Simulation summary

the Wannier-Mott model (on r²SCAN's masses and permittivity) run on Na2LuInO4 (space group C2/m) finished: Wannier-Mott exciton binding energy = 0.312 eV, Wannier exciton Bohr radius a_X = 6.6 angstrom
the Wannier-Mott model (on r²SCAN's masses and permittivity) run on KNaH2 (space group R-3m) finished: Wannier-Mott exciton binding energy = 0.754 eV, Wannier exciton Bohr radius a_X = 3.5 angstrom
the Wannier-Mott model (on r²SCAN's masses and permittivity) run on InGa2S3 (space group Cm) finished: Wannier-Mott exciton binding energy = 0.065 eV, Wannier exciton Bohr radius a_X = 19.7 angstrom
the Wannier-Mott model (on r²SCAN's masses and permittivity) run on ZnGa2As3H3Se (space group Cmc21) finished: Wannier-Mott exciton binding energy = 0.025 eV, Wannier exciton Bohr radius a_X = 40.1 angstrom
the Wannier-Mott model (on r²SCAN's masses and permittivity) run on Rb2Sn2O3 (space group R-3m) finished: Wannier-Mott exciton binding energy = 0.088 eV, Wannier exciton Bohr radius a_X = 18.1 angstrom
the Wannier-Mott model (on r²SCAN's masses and permittivity) run on CsCuIn2S4 (space group I-4m2) finished: Wannier-Mott exciton binding energy = 0.060 eV, Wannier exciton Bohr radius a_X = 20.3 angstrom
the Wannier-Mott model (on r²SCAN's masses and permittivity) run on CuGaBr4 (space group P-42c) finished: Wannier-Mott exciton binding energy = 0.299 eV, Wannier exciton Bohr radius a_X = 6.2 angstrom
the Wannier-Mott model (on r²SCAN's masses and permittivity) run on Na2Li2CaP2 (space group R-3m) finished: Wannier-Mott exciton binding energy = 0.049 eV, Wannier exciton Bohr radius a_X = 22.4 angstrom
the Wannier-Mott model (on r²SCAN's masses and permittivity) run on Ge2SCl2 (space group Cmcm) finished: Wannier-Mott exciton binding energy = 0.080 eV, Wannier exciton Bohr radius a_X = 16.7 angstrom
the Wannier-Mott model (on r²SCAN's masses and permittivity) run on LiSrGaH6 (space group F-43m) finished: Wannier-Mott exciton binding energy = 0.237 eV, Wannier exciton Bohr radius a_X = 7.4 angstrom
the Wannier-Mott model (on r²SCAN's masses and permittivity) run on SnOF2 (space group Imma) finished: Wannier-Mott exciton binding energy = 0.826 eV, Wannier exciton Bohr radius a_X = 3.1 angstrom
the Wannier-Mott model (on r²SCAN's masses and permittivity) run on Ba2(BH4)As (space group R3m) finished: Wannier-Mott exciton binding energy = 0.173 eV, Wannier exciton Bohr radius a_X = 7.8 angstrom
the Wannier-Mott model (on r²SCAN's masses and permittivity) run on SnO (space group P21/c) finished: Wannier-Mott exciton binding energy = 0.086 eV, Wannier exciton Bohr radius a_X = 12.8 angstrom
the Wannier-Mott model (on r²SCAN's masses and permittivity) run on double perovskite Ba2ScNbO6 finished: Wannier-Mott exciton binding energy = 0.267 eV, Wannier exciton Bohr radius a_X = 5.7 angstrom
the Wannier-Mott model (on r²SCAN's masses and permittivity) run on Ra5Cu2As2F6 (space group R-3m) finished: Wannier-Mott exciton binding energy = 0.054 eV, Wannier exciton Bohr radius a_X = 24.5 angstrom
the Wannier-Mott model (on r²SCAN's masses and permittivity) run on Li2BaCdAs2 (space group P3m1) finished: Wannier-Mott exciton binding energy = 0.009 eV, Wannier exciton Bohr radius a_X = 82.3 angstrom
the Wannier-Mott model (on r²SCAN's masses and permittivity) run on BaPbO2 (space group C2/c) finished: Wannier-Mott exciton binding energy = 0.186 eV, Wannier exciton Bohr radius a_X = 7.4 angstrom